rhombohedral Ni3 Sc2 Sn2 (R3m, no. 160), neutral V_Sc center (13-fold site), cell size N_atoms = 28 by PBEsol -> D(E) averaged from about 0.4 eV below to about 0.4 eV above E_F 0.700 states/eV per atom
trigonal Co5 Pd1(10-10) (P-3m1, no. 164), t_film = 6.6 Å by HISS (remark: doubtful: the cells may be in different spin or electronic states, so their differences needn't come from the stated change) -> D(E) averaged from about 0.2 eV below to about 0.2 eV above E_F 0.200 states/eV per atom, spin polarisation of the electronic states near the Fermi level 26.55 %, maximum local spin moment 2.385 μ_B
LaCoN3 (C2/m), neutral N vacancy (site 1 of 3), 30-atom cell by PBEsol -> total magnetization of the cell 1 μ_B, maximum local spin moment 0.572 μ_B
trigonal Co9 Ta2 W1(0001) (P-3m1, no. 164), t_film = 18.6 Å by HSE06 -> work function φ 5.06 eV
Cr1 Nb1 Ru1 Ta1, slab model of the (110) surface, film thickness ~11 Å by r2SCAN -> D(E) averaged from about 0.2 eV below to about 0.2 eV above E_F 0.849 states/eV per atom
BaVO3 (R-3m) by rVV10 -> theoretical E_g 0.00 eV
Na2SrO2 (P-3m1), (11-20) surface, 5.6 Å film by HSE06 -> ⟨d_NN⟩ 2.310 Å, slab thickness between the outermost nuclei 3.986 Å, shortest nearest-neighbor distance 2.205 Å
Y2Ni3InGe4 (P-4m2) by r²SCAN+rVV10 -> D(E) averaged from about 0.4 eV below to about 0.4 eV above E_F 0.354 states/eV per atom
Ni3Se4O10Cl2 (C2/m), Sb substituting for Se, 1 in 8 by HSE06 (remark: not the ground state) -> substitution energy 0.14 eV
zincblende AlAs (F-43m, no. 216) by PBEsol -> theoretical maximum bandgap in the neighbourhood of the Fermi energy 1.335 eV, theoretical HOMO-LUMO gap 1.335 eV; vs experimental value: band gap = 2.16 eV (cubic, indirect)
SnBr2 (P-3m1), sheet, 4 layers by HSEsol -> theoretical E_g 2.60 eV; vs experimental value: bulk SnBr2 (Pnma): band gap = 3.4 eV
monoclinic Cd2 Mg2 S1 Te3 (Cm, no. 8) by r²SCAN+D4 -> hole effective mass (harmonic mean over directions) 0.382 m0
monoclinic Be1 Te2 Zn1 (Cm, no. 8), neutral V_Te center (site 1 of 4), cell size N_atoms = 32 by r2SCAN -> mean outward relaxation of the nearest neighbours around the defect -0.102 Å, largest host-atom relaxation distance 1.096 Å
ilmenite-type CaSnO3, Pt_Ca center, sublattice concentration 1/6 by r2SCAN -> cell length a 5.486 Å, unit-cell edge length c 15.28 Å, average distance from the dopant site to its 6 nearest neighbors 2.326 Å, volume change per atom -0.716 %
chalcopyrite CuGaSe2 (I-42d), Mo substituting for Ga, 12.5% Mo by PBEsol -> total magnetization of the cell 1.074 μ_B, maximum local spin moment 0.749 μ_B
monoclinic H3 I3 N2 (P2_1/m, no. 11), neutral V_I center (site 2 of 3), cell size N_atoms = 32 by EV93 -> total magnetization of the cell 1 μ_B, maximum local spin moment 0.430 μ_B